Computed values

We ran r²SCAN on a cubic InTe(311) slab (Fm-3m) and found that its surface energy σ is 0.28 J/m². When a monoclinic ordered NaIn0.5Al0.5Ge2(111) slab (Cc) is calculated with r2SCAN+rVV10 (remark: may be polar), the surface energy σ is 0.79 J/m². When a tetragonal Sm5Ir3(211) slab (P4/ncc) is calculated with r²SCAN (remark: perhaps lowered by a distortion), the surface energy σ is 1.08 J/m². When a tetragonal BeZnSn2As4(112) slab (I-4) is calculated with r²SCAN (remark: may be polar), the surface energy σ is 0.82 J/m². We ran r2SCAN+U on a cubic Cu3AuO2(110) slab (I4_132) (remark: may be polar) and found that its surface energy σ is 0.84 J/m². We ran r²SCAN on the (10-10) surface of PbGa2Al3TaO11 (P63mc) and found that its surface energy σ is 1.46 J/m². We ran r2SCAN+rVV10 on a tetragonal ordered In0.8Ga0.2N(121) slab (I-4) (remark: may be polar) and found that its surface energy σ is 2.21 J/m². We ran r²SCAN on a (100)-oriented surface of cubic Rb2WO3(TeO3) (P-43m) and found that its surface energy σ is 0.40 J/m².